Calculated properties

1. Hf$_{2}$Y$_{2}$O$_{7}$ pyrochlore: DFT (r2SCAN) ε$_{∞}$ 4.20, min ω$_{opt}$(Γ) 48 1/cm, highest Γ-point phonon frequency including LO–TO splitting 800 1/cm, average frequency of the IR-active modes 133 1/cm, minimum principal static dielectric constant ε$_{s}$,min 35.9
2. Hf3GeO8 [P-43m]: DFT (r2SCAN) ε$_{∞}$ 4.58, min ω$_{opt}$(Γ) 104 1/cm, highest Γ-point phonon frequency including LO–TO splitting 771 1/cm, average frequency of the IR-active modes 239 1/cm
3. triclinic TiZrNi$_{2}$La$_{4}$O$_{12}$ [P$\bar{1}$, no. 2]: HSE06, on the structure from r2SCAN+U ε$_{∞}$ 4.75
4. cubic Cd$_{3}$Li$_{2}$Te$_{4}$ [P$\bar{4}$3m, no. 215]: DFT (r2SCAN) ε$_{∞}$ 6.47